Simulation summary

## gaseous SF5Cl, name: chloropentafluorosulfur
PBE0-D3(BJ)//ωB97X-D3(BJ) results
adiabatic ionisation potential (AIP): 11.79 eV

## gaseous benzotriazole
r²SCAN-D4//ωB97X-D3(BJ) results
adiabatic ionisation potential (AIP): 8.69 eV

## gaseous AlCl(NH2)2, name: diamidochloroaluminium
PBE0-D3(BJ)//ωB97X-D3(BJ) results
remark: not checked against measurements
adiabatic ionisation potential (AIP): 9.25 eV

## gaseous Si(SiH3)Cl, name: chloro(silyl)silicon
r²SCAN-D4//ωB97X-D3(BJ) results
adiabatic ionisation potential (AIP): 7.96 eV

## gaseous InF2(CO), name: carbonyldifluoroindium
ωB97M-V//ωB97X-D3(BJ) results
remark: not checked against measurements
adiabatic ionisation potential (AIP): 8.24 eV

## gaseous AlCl3(C2H4), name: trichloro(ethylene)aluminium
B2GP-PLYP-D3(BJ)//ωB97X-D3(BJ) results
remark: not checked against measurements; DFT may falsely share the charge between the ion's pieces
adiabatic ionization potential (cation consists of loosely bound fragments): 10.09 eV

## gaseous IrF3(OH), name: trifluoro(hydroxo)iridium
CCSD(T)//ωB97X-D3(BJ) results
remark: not checked against measurements; a ground state's spin is unsure
adiabatic ionisation potential (AIP): 11.20 eV

## gaseous BHI2, name: diiodoborane
CCSD(T)//ωB97X-D3(BJ) results
remark: not checked against measurements
IP_ad (cation rearranges during geometry optimization): 9.46 eV
EA_vert: 0.64 eV
adiabatic electron affinity EA_ad: 1.00 eV
first VDE of the corresponding monoanion: 1.67 eV